DFT results

formula & theory & remark & E$_{m}$ of the substitutional Ag–Cu vacancy pair [eV] \\
\hline
Ag diffusion in bulk fcc Cu & PBEsol & the same calculation in r2SCAN missed its lab check & 0.81 \\